diamond cubic Si (space group Fd-3m), Sn on Si's site next to interstitial C, net spin 1 μB at charge +1 and 0 μB at charge 0; HISS (remark: this method missed its lab check); donor level (1+/0) above E_v 0.50 eV; donor level (1+/0) below E_c 0.92 eV